Calculated properties

3R-Lu2CCl2 (600 K) was studied in r²SCAN+rVV10, where its 50% quantile of the κ_L-weighted phonon frequency distribution for a 100 nm grain size equals 76 cm-1 and its 90% quantile of the κ_L-weighted phonon frequency distribution for a 100 nm grain size equals 183 cm-1.
Within DFT-r2SCAN, SrCa2O3 (P-3m1) (300 K) is found to have a 50% quantile of the κ_L-weighted phonon frequency distribution for a 100 nm grain size of 131 cm-1 and a 90% quantile of the κ_L-weighted phonon frequency distribution for a 100 nm grain size of 293 cm-1.
Within DFT-r2SCAN, HfNiSi (F-43m) (at 300 K) is found to have a 50% quantile of the κ_L-weighted phonon frequency distribution for a 100 nm grain size of 88 cm-1 and a 90% quantile of the κ_L-weighted phonon frequency distribution for a 100 nm grain size of 138 cm-1.
BaIn2P2 (P63/mmc) (at 600 K) was studied in r²SCAN+rVV10, where its 50% quantile of the κ_L-weighted phonon frequency distribution for a 100 nm grain size equals 61 cm-1 and its 90% quantile of the κ_L-weighted phonon frequency distribution for a 100 nm grain size equals 112 cm-1.